Computed values

Q: What does GGA-PBEsol give for the (11-20) facet of Li3LaCSe (space group P3m1) (4.0 Å film) (remark: doubtful: it includes the strain energy of another functional's geometry)?
A: The surface energy is 0.69 J/m².

Q: What does GGA-PBE give for a Pb-for-Ag substitution in L12 Ag3In (1 in 24) (remark: doubtful: it includes the strain energy of another functional's geometry)?
A: The substitution energy is 0.57 eV.